Crystal, Case, Functional, Remark, 298 K reaction enthalpy [eV]
reaction Ni(iPr-dad)2(g) + Al(CH3)3(g) + 3/2 H2(g) → NiAl(s) + 2 iPr-dad(g) + 3 CH4(g), "iPr-dad: 1,4-diisopropyl-1,4-diazabutadiene", ωB97M(2) with measured sublimation enthalpies and rev-vdW-DF2's formation energy of the solid, the same calculation in ωB97M-V missed its lab check, -2.49
reaction ScCp3(g) + 1/2 Si2Cl6(g) + 3 H2(g) → ScSi(s) + 3 CpH(g) + 3 HCl(g), -, CCSD(T) with measured sublimation enthalpies and rev-vdW-DF2's formation energy of the solid, -, 3.94
gas–solid reaction CoH(PF3)4(g) + 2 SiCl4(g) + 7/2 H2(g) -> CoSi2(s) + 4 PF3(g) + 8 HCl(g), -, ωB97M(2) with measured sublimation enthalpies and rev-vdW-DF2's formation energy of the solid, the same calculation in ωB97M-V missed its lab check, 8.56
reaction Mo(C6H6)2(g) + Si2H6(g) → MoSi2(s) + C6H6(g) + 3 C2H2(g) + 3 H2(g), -, CCSD(T) with measured sublimation enthalpies and rev-vdW-DF2's formation energy of the solid, -, 2.46
reaction NiCp(NO)(g) + 5/2 SiH2I2(g) → NiSi(s) + cyclo[CH(SiI3)CHCHCHCH](g) + 1/2 SiI2(g) + 1/2 I2(g) + NH3(g) + H2O(g), -, CCSD(T) with measured sublimation enthalpies and rev-vdW-DF2's formation energy of the solid, -, -3.26
reaction Ti(CH3CH(CH3)O)4(g) + 2 SiH4(g) → TiSi2(s) + 3 CH3C(CH3)O(g) + C2H2(g) + CO(g) + 8 H2(g), -, ωB97M(2) with measured sublimation enthalpies and rev-vdW-DF2's formation energy of the solid, the same calculation in ωB97M-V missed its lab check, 7.99
reaction 1/2 [NiCl2]2(g) + 5/2 SiH4(g) → NiSi2(s) + 1/2 SiCl4(g) + 5 H2(g), -, ωB97M(2) with measured sublimation enthalpies and rev-vdW-DF2's formation energy of the solid, the same calculation in ωB97M-V missed its lab check, -3.35